trigonal ZrNbHgC in #164, (10-10) facet by r2SCAN -> surface energy 1.82 J/m2